Within DFT-r2SCAN, an O vacancy with added S near the interface of amorphous La2O3 on amorphous SiO2 (0.5 Å into the amorphous La2O3 from interface 1) (remark: one site in one model; not checked against measurements) is found to have a reaction energy for defect passivation referenced to orthorhombic S$_8$ (negative for exothermic), Fermi level at gap centre of amorphous La$_2$O$_3$ of -2.45 eV and a passivation reaction energy using H$_2$S as the source and giving off H$_2$ (negative for exothermic), with E$_F$ at mid-gap of amorphous La$_2$O$_3$ of -2.17 eV. a Si dangling bond (backed by two C and one N) with an added S near the nitrided SiO$_2$/4H-SiC(11-20) interface (0.7 Å into the 4H-SiC from interface 2) was studied in HISS (remark: one site in one model; the site was built around H, so may be tight; a lower structure may be missing; not checked against measurements), where its passivation reaction energy (negative if exothermic) exchanging atoms with orthorhombic S8 (Fermi level at mid-gap of 4H-SiC) equals -0.19 eV and its passivation reaction energy (negative if exothermic) from H2S, releasing H2 (Fermi level at mid-gap of 4H-SiC) equals 0.31 eV.